ωB97M-V/SMD//B3LYP-D4 run on the third transition state in the aqueous oxidation of the Si-As bond of SiH2(OH)-AsH2 (a cluster model of arsenic-doped silicon) by peracetic acid, 3 further explicit waters, etchant at 1 mol/L, multistep oxidation; at this point: Si-As breaks finished: Si-As Wiberg bond order (bond to the leaving group) = 0.49, IAO net charge q(Si) of the central atom = 1.17 e, charge of the departing As atom in the intrinsic atomic orbital basis = 0.77 e
ωB97M-V/SMD//B3LYP-D4 run on the second transition state in the aqueous cleavage of the Si-As bond of Si(OH)3-AsH2 (a cluster model of arsenic-doped silicon) by F⁻, 3 further explicit waters, etchant at 1 mol/L, associative path; at this point: Si-As breaks finished: Si-As Wiberg bond order (bond to the leaving group) = 0.33, IAO net charge q(Si) of the central atom = 1.86 e, charge of the departing As atom in the intrinsic atomic orbital basis = -0.58 e